Simulation summary

crystal	space group	system	theory	remark	surface energy [J/m2]
Ir2 Rh7	P-3m1	(01-12) facet	r2SCAN+rVV10	-	2.89
Bi2MgMnO6	P21/c	(11-2) surface	r2SCAN	may be polar	1.14